DFT results

DFT-PBEsol gives Sn3Ge3N8 (space group Pm) a distance from tin to the closest atom in its first coordination shell of 1.994 angstrom and a maximum distance from Sn to its first-shell neighbors of 2.084 angstrom.